Simulation summary

## BaCa4Te3Se2 (Cm), (010)-plane biaxial strain: +2.4%
HSE06 results
largest Se–ligand distance in the first coordination shell: 3.336 Å
out-of-plane strain normal to (010): -1.499 %

## SeOCl2 (P21/m), under 1 GPa pressure
r²SCAN+D3(BJ) results
largest Se–ligand distance in the first coordination shell: 1.610 Å
ΔV/V: -7.402 %

## In2Se (C2/m), (100)-plane biaxial strain: -2.4%
PBEsol results
largest Se–ligand distance in the first coordination shell: 2.888 Å
out-of-plane strain normal to (100): 4.485 %

## C14N2H6SeS (P1), at 3 GPa
r²SCAN+D3(BJ) results
largest Se–ligand distance in the first coordination shell: 1.895 Å
ΔV/V: -14.17 %

## Ge4SSe3 (Pm), -1% uniaxial strain along [010]
r²SCAN+rVV10 results
largest Se–ligand distance in the first coordination shell: 2.572 Å
strain averaged over the two transverse directions: 0.524 %

## Pb4Cd2TeSSe4 (C2), -1.6% biaxial strain in the (100) plane
HSE06 results
largest Se–ligand distance in the first coordination shell: 3.165 Å

## CdHg2S2Se (Cmc21), under 1.5 GPa pressure
HSE06 results
largest Se–ligand distance in the first coordination shell: 2.650 Å
ΔV/V: -2.507 %

## SrSn2Se3 (Immm), +1.2% uniaxial strain parallel to [010]
HSE06 results
largest Se–ligand distance in the first coordination shell: 3.106 Å
strain averaged over the two transverse directions: -0.119 %

## Cd4Hg2SeSTe4 (C222), (001)-plane biaxial strain: +1%
HSE06 results
largest Se–ligand distance in the first coordination shell: 2.712 Å
out-of-plane strain normal to (001): -1.329 %

## CaGa2Se2Te2 (Cccm), (001)-plane biaxial strain: +1.2%
HSE06 results
largest Se–ligand distance in the first coordination shell: 2.456 Å
out-of-plane strain normal to (001): -0.646 %

## ordered Zr0.75Ti0.25Se (Fdd2)
r²SCAN results
largest Se–ligand distance in the first coordination shell: 2.772 Å

## HfSe3 (P21/m), +1.5% uniaxial strain parallel to [010]
HSE06+D3 results
largest Se–ligand distance in the first coordination shell: 2.853 Å
strain averaged over the two transverse directions: -0.367 %

## BaAg2GeS3Se (P21), (100)-plane biaxial strain: -2%
HSE06 results
largest Se–ligand distance in the first coordination shell: 2.917 Å
out-of-plane strain normal to (100): 3.206 %

## Al5Sb3Se3 (Pmm2), +0.8% uniaxial strain parallel to [010]
HSE06 results
largest Se–ligand distance in the first coordination shell: 2.513 Å
strain averaged over the two transverse directions: -0.185 %

## Ag3PSe4 (Pmn21), (001)-plane biaxial strain: +3%
r²SCAN results
largest Se–ligand distance in the first coordination shell: 2.253 Å
out-of-plane strain normal to (001): -2.568 %

## ordered SnS0.75Se0.25 (Amm2), under 1.5 GPa pressure
r²SCAN+rVV10 results
largest Se–ligand distance in the first coordination shell: 2.943 Å
ΔV/V: -3.595 %